transition-state theory with Eckart tunneling on ωB97M-V//ωB97X-D3(BJ) run on gas-phase ligand-exchange reaction (C5H5)Mo(CO)2(C3H5) + SiH(CH3)3 → (C5H5)Mo(CO)2H + Si(CH2CHCH2)(CH3)3 (remark: not checked against measurements) finished: log10 of the reaction efficiency k/k_coll at 100 °C in the high-pressure limit = -30.0, log10 of the reaction efficiency k/k_coll at 200 °C in the high-pressure limit = -25.0, log10 of the reaction efficiency k/k_coll at 300 °C in the high-pressure limit = -21.7, log10 of the reaction efficiency k/k_coll at 400 °C in the high-pressure limit = -19.4
PBEsol on HSE06 geometries run on ordered Hf0.5Zr0.5O2 in Pc, #7, La_Hf–Ga_Hf, polar orthorhombic phase, Hf and Zr in alternate (001) planes, charge -1, spin 1/2, about C1 symmetry, nucleus: O with 1 Ga at 1.93 Å, 1 O at 2.09 Å, 1 Zr at 2.13 Å and 1 La at 2.44 Å, 2.09 Å from the atom with the most spin (remark: this charge is never the stable one; the sign means little, as η is near 1) finished: oxygen-17 quadrupole coupling constant (QCC) = 5.72 MHz
optB88-vdW//rev-vdW-DF2 run on C54-TiSi2(111) surface step SiH3Cl(a) → SiH3(a) + Cl(a) (Si-terminated, 10.3 CH3/nm² preadsorbed), cell cross-section 1.36 nm^2 (remark: the same calculation in rev-vdW-DF2 missed its lab check on clean surfaces' barriers; the surface itself rearranges; the layer rearranges into a lower form than its reference; the layer has a lower arrangement that the search missed; counts from the reactant's rearranged layer; the top may be too high, as its layer is in a higher form than the reactant's; may include a further rebuilding of the surface; the barrier may be too low, as DFT didn't follow the whole path) finished: ETS − EIS, with the adsorbed reactant as initial state = 2.65 eV
r²SCAN+rVV10 run on bare GaAs(110) following fluorine adsorption, 22.2 × 10¹⁴ cm⁻² F added, 1.35 nm^2 surface supercell (remark: a rebuilt layer, which a real surface needn't reach) finished: number of broken back bonds per cell = 36
rev-vdW-DF2 run on O-transfer step from adsorbed CCHCH2CHCCHCO to the Pt(111) surface, CCHCH2CHCCHCO* → CCHCH2CHCCHC* + O* (remark: this method missed its lab check) finished: ETS − EIS, with the adsorbed reactant as initial state = 2.71 eV
optB88-vdW on rev-vdW-DF2 geometries run on adsorbate-free rutile-type SnO2(110), ordered monolayer of the phosphonic acid C8H19O3P (R-PO(OH)2 → RPO3H* + H*, R = octyl, H* on a surface anion), surface density 4.66 molecules per nm², 2 in each cell (remark: not checked against measurements; sensitive to the slab's thickness; not every molecule is bonded to the surface; a proton has passed between the heads, so the equation gives their average form) finished: grafting energy per molecule from the vapour onto the ungrafted surface (favourable when negative) = -3.53 eV
HSE06 run on rutile magnesium fluoride in P42/mnm, #136, Er_Mg center, each chemical potential set to the energy per atom of the pure element (remark: a lower state may be missing; the guest's 4f shell is frozen; not checked against measurements) finished: defect formation energy E^f for a mid-gap Fermi level = -1.65 eV, lowest-formation-energy charge state at midgap = 1 e, formation energy (charge +1, Fermi level at VBM) = -6.38 eV, formation energy (charge 0, Fermi level at VBM) = 2.46 eV, formation energy (charge -1, Fermi level at VBM) = 11.87 eV
ωB97X-D3(BJ) run on the gas-phase abstraction Al(N(CH3)2)3 + Cl → Al(CH3NCH2)(N(CH3)2)2 + HCl finished: Hirshfeld partial charge on the Al atom of the first product = 0.59 e, Cl-H bond length in the second product (bond formed by the reaction) = 1.28 Å, Mayer bond order (MBO) of the newly formed Cl–H bond in the second product = 0.99, Hirshfeld (stockholder) charge on the second product's Cl atom = -0.13 e
LDA run on Al-doped wurtzite ZnO with Al on 4.17% of cation sites and charge-compensating vacancies on 2.08% of cation sites, zero stress, one Zn45Al2O48 SQS supercell, coherent switching path through the planar layered-hexagonal structure (remark: the same calculation in r2SCAN+rVV10 missed its lab check; real films switch at far lower fields) finished: intrinsic coercive field for forward switching, from the steepest slope of the energy path = 17.3 MV/cm, intrinsic Ec from the steepest slope of the path (backward) = 19.0 MV/cm
one-shot HSE06 on r²SCAN+rVV10 orbitals and geometries run on substrate-free HfO2 film with a thickness of 6 cation layers, cut parallel to the (100) plane of the polar Pca21 crystal, neodymium substituted for hafnium in the outermost cation layer, 2 Nd and 1 oxygen vacancy per 51 Å² (1×2) cell, bare surfaces, polar axis along c (remark: not checked against measurements; the doped film is only metastable; includes a lasting rearrangement of the host) finished: E_sol(Nd), hexagonal Nd2O3 consumed, monoclinic HfO2 released = -0.154 eV per Nd
rev-vdW-DF2 run on adsorbate-free rutile-type GeO2(110), ordered monolayer of the sulfonic acid C18H38O3S (R-SO3H → RSO3* + H*, R = octadecyl, H* on a surface anion), surface density 3.74 molecules per nm², 2 in each cell (remark: this kind of calculation missed its lab check; sensitive to the slab's thickness; such changes were mostly too negative) finished: ΔΦ (vacuum level shift, no band bending) = -1.24 eV
r²SCAN molecular dynamics run on H-modified Si(100) (1.7 H atoms/nm² added to the clean p(2×2) buckled-dimer surface), recoil ejection of SiH from the surface, SiH recoiling as a unit along the outward normal, bound to the surface by 3 Si–Si bonds, its Si initially 1.38 Å below the uppermost atom, 1.18 nm² supercell at 0 K (remark: not checked against measurements) finished: outward E_kin of SiH after escape (estimate for 9.505 eV recoil) = 0.96 eV, outward E_kin of SiH after escape (estimate for 9.945 eV recoil) = 1.43 eV
HSE06 run on 4H-silicon carbide, Si_C–Si_C, 4H polytype, charge +1, spin 1/2, on the hexagonal site of C and the hexagonal site of C, about Cs symmetry, nucleus: Si with 2 C at 1.81 Å and 2 Si at 2.17 Å, 2.17 Å from the atom with the most spin finished: spin-up minus spin-down electron count in the atom's Voronoi cell = 0.139 electrons, Ns↑ − Ns↓ in the atom's PAW sphere = 0.004 electrons, PAW-sphere p spin population of the atom = 0.073 electrons, d contribution to the site's PAW-sphere spin magnetisation = 0.009 electrons
r²SCAN + T-matrix and Boltzmann transport run on cubic zinc selenide, Fe_i center, net charge: +1, unpaired electrons: 3, free-carrier scattering omitted (remark: this method missed its lab check on dopants that give free carriers; the defect's scattering is probably a little low; leaves out scattering by the defect's spin or reorientation) finished: phonon thermal conductivity at 300 K and a defect density of 1 × 10¹⁷ cm⁻³ = 18.2 W m-1 K-1, phonon thermal conductivity at 300 K and a defect density of 1 × 10¹⁸ cm⁻³ = 18.1 W m-1 K-1, phonon thermal conductivity at 300 K and a defect density of 1 × 10¹⁹ cm⁻³ = 17.3 W m-1 K-1, κL at 300 K with 1 × 10²⁰ defects/cm³ = 13.4 W m-1 K-1, κph (T = 300 K, n_def = 1 × 10²¹ cm⁻³) = 6.54 W m-1 K-1
rev-vdW-DF2 run on Al(111) (clean surface), ordered monolayer of C6H6O (R-OH → RO* + ½ H2, R = phenyl), surface density 3.63 molecules per nm², 1 in each cell finished: average number of bonds between adsorbate and surface, Nb = 1 per molecule, O_ads–Al_surf bond distance = 1.77 Å
PBEsol run on hydroxylated α-Al2O3(1-102), with 4.1 terminal OH and 4.1 bridging OH per nm², band of the O-H stretch of OH bonded to Al (4 modes per cell) at the reacting site before the step O-H* + HfCl4 → O-HfCl3* + HCl, 1.2 nm² cell (remark: such values missed their lab check in r2SCAN+rVV10) finished: harmonic band position averaged over modes with intensities as weights = 3758 cm⁻¹
HSE06 run on rhombohedral LaAlO3 in R-3c, Co on Al's site, net spin 0 μB at charge 0 and 1 μB at charge -1, in a metastable form at charge -1 (remark: a lower electronic state was found; such values missed their lab check) finished: reorganisation energy λ for q = 0, starting at the q = -1 equilibrium geometry = 1.29 eV, HR factor, q = 0, starting at the q = -1 geometry = 24, ħω_eff, charge state q = 0, along the 0/-1 configuration coordinate = 48 meV, reorganisation energy λ for q = -1, starting at the q = 0 equilibrium geometry = 1.35 eV, HR factor, q = -1, starting at the q = 0 geometry = 26, ħω_eff, charge state q = -1, along the 0/-1 configuration coordinate = 48 meV
r²SCAN+rVV10 run on hydroxylated HfO2(-111) of the monoclinic phase, with 2.3 terminal and 2.3 bridging OH groups per nm², reaction O-HfCl3* + O → O-HfOCl2* + Cl (ligand's substitution by a radical; following O-H* + HfCl4 → O-HfCl3* + HCl; the grafted Hf is bonded to two O and one OH of the surface), slab area 1.31 nm² per cell finished: final length of the Hf-O bond formed in the reaction = 2.07 Å
LAK on r²SCAN geometries run on amorphous In-Zn-O with In:Zn = 1:2, 24 In atoms, quenched sample no. 6, free of defects (remark: such values missed their lab check, which had only other elements; a learned potential made the glass) finished: average magnitude of the ¹¹⁵In quadrupole coupling constant C_Q over all In atoms = 201 MHz, mean absolute ¹¹⁵In quadrupolar coupling constant C_Q over the 15 sites coordinated by 5 O atoms = 212 MHz, mean absolute ¹¹⁵In quadrupolar coupling constant C_Q over the 9 sites coordinated by 6 O atoms = 183 MHz
r²SCAN+rVV10 run on wurtzite AlN co-doped with Mg (8.33% of cation sites) and Zr (8.33% of cation sites), (0001) film, +2% biaxial strain, Al40Mg4Zr4N48 SQS cell, homogeneous polarization switching via the h-BN-like structure finished: mean anion displacement between the two polarization states, relative to the cations = 1.036 Å, effective charge of an anion over its travel = -3.03 e
r2SCAN run on N_O + F near the interface of amorphous SiO2 on amorphous InGaZnO4, 3.0 Å from interface 1 on the amorphous InGaZnO4 side (remark: one site in one model; its depth differs with its charge; not checked against measurements) finished: energy gain on capture of a free F atom (positive if bound) without change of the charge state -1 = 2.78 eV
detailed balance with unit sticking on r²SCAN+rVV10//rev-vdW-DF2 run on Hf(N(CH3)2)4 adsorbed on Si-terminated HfSi(210) (axes b < c < a) (remark: the same calculation in rev-vdW-DF2 missed its lab check on binding energies) finished: base-10 logarithm of the desorption rate constant in s⁻¹ at 200 °C = -8.2, base-10 logarithm of the desorption rate constant in s⁻¹ at 300 °C = -2.7, base-10 logarithm of the desorption rate constant in s⁻¹ at 400 °C = 1.2
LAK with a full core hole on r²SCAN geometries run on amorphous Ga-Zn-O with Ga:Zn = 1:2, O atom (neighbours Ga at 1.77 Å (which has 3 O), Zn at 1.98 Å (4 O), Zn at 2.04 Å (4 O); 3.35 Å from the defect) at an O vacancy (charge +2; the missing O was bonded to 1 Ga and 2 Zn; nearest metals Zn at 1.7 Å, Ga at 2.6 Å, Zn at 3.1 Å, Zn at 3.2 Å and Ga at 3.3 Å), 1 eV broadening applied, energy calibrant: measured ZnO peak (remark: not checked against measurements; a learned potential made the glass) finished: O K-edge absorption cross section at the 1st of 5 peaks = 0.45 Mb, σ_peak (O K-edge, 2nd of 5 peaks) = 0.87 Mb, O K-edge XANES peak cross-section (peak 3 of 5) = 0.87 Mb, maximum cross-section of the 4th of 5 peaks in the O K-edge absorption spectrum = 0.43 Mb, maximum cross-section of the 5th of 5 peaks in the O K-edge absorption spectrum = 0.39 Mb
DD-PBE0 on HSE06 geometries run on wurtzite GaN in P63mc, As on N's site next to interstitial F, charge 0, spin 1/2, about Cs symmetry, nucleus: As with 1 F at 2.15 Å and 4 Ga at 2.30 to 2.40 Å, part of the defect and with the most spin (remark: this charge is never the stable one) finished: eQV_zz/h at the ⁷⁵As nucleus = 248 MHz, spin-up minus spin-down electron count in the atom's Voronoi cell = 0.372 electrons